DFT results

At the PBEsol+U level, MnMgO3 (space group R-3) shows a net magnetic moment of 0.00 μB/atom. At the r2SCAN level, spinel cobalt(II) chromite (space group Fd-3m) shows a net magnetic moment of 0.43 μB/atom. As measured, it has a saturation moment per atom of 0.0257 μB (spinel, 0 K). According to PBE, Zn6NiIr5B3 (space group Cmcm) has a net magnetic moment of 0.00 μB/atom. According to PBE, MnSbSe2I (space group C2/m) (+4.5% biaxial strain in the (001) plane) has a net magnetic moment of 1.00 μB/atom. At the PBE+U level, Zn2V2Nb2O9 (space group P-3c1) shows a net magnetic moment of 0.00 μB/atom. According to r2SCAN, hexagonal erbium disilicide has a net magnetic moment of 0.92 μB/atom. According to RPBE, iron orthovanadate (space group Cmcm) (under +1.5% shear between [001] and [010]) (remark: not the ground state) has a net magnetic moment of 0.83 μB/atom. At the PBE level, AlCoFe2 (space group P4/mmm) shows a net magnetic moment of 1.48 μB/atom. According to PBEsol, Bi4Mn2MgCa (space group Pmm2) (at p = 2 GPa) has a net magnetic moment of 0.00 μB/atom. At the PBE level, Ni2RuCo (space group C2/m) shows a net magnetic moment of 0.68 μB/atom. According to r2SCAN, Zr2FeKF11 (space group C2/m) has a net magnetic moment of 0.27 μB/atom. According to PBEsol, Cu3MnNi4 (space group I4/mmm) has a net magnetic moment of 0.58 μB/atom. At the LAK level, LaBiRu2O6 (space group R32) (at 7.5 GPa) shows a net magnetic moment of 0.20 μB/atom. At the PBE+U level, Ba3SrV4O12 (space group Pmmm) shows a net magnetic moment of 0.10 μB/atom. According to PW91, fcc elemental iron (space group Fm-3m) (remark: not the ground state) has a net magnetic moment of 0.00 μB/atom. Measurements on Fe (fcc, Fm-3m) find a saturation moment per atom of 2.5 μB (film, metastable fcc, epitaxial, high-spin, lattice constant 3.65 A). According to r2SCAN, NiCoSi (space group F-43m) (at the lattice parameters of PtNiSi) has a net magnetic moment of 0.72 μB/atom. At the WC level, MgCoO2 (space group P3m1) (remark: not the ground state) shows a net magnetic moment of 0.75 μB/atom. According to LDA, AlNiMnTa (space group F-43m) (at the lattice parameters of TaMnIrAl) has a net magnetic moment of 0.00 μB/atom. At the r2SCAN+rVV10 level, FeBa3N3 (space group P63/m) ((0001)-plane biaxial strain: -4.5%) shows a net magnetic moment of 0.00 μB/atom. At the PBEsol level, TiV2RuO6 (space group R3) (+1% biaxial strain in the (0001) plane) shows a net magnetic moment of 0.40 μB/atom. According to PBEsol, InNiPtMn (space group F-43m) has a net magnetic moment of 1.05 μB/atom. At the PBEsol level, NiPtFe6 (space group P4/mmm) shows a net magnetic moment of 2.11 μB/atom. At the r2SCAN level, Fe3Li2TeO8 (space group P63mc) ((0001)-plane biaxial strain: +2.25%) shows a net magnetic moment of 1.00 μB/atom. According to PBEsol, Cu2Co3 (space group C2/m) ((100)-plane biaxial strain: +0.8%) has a net magnetic moment of 0.97 μB/atom.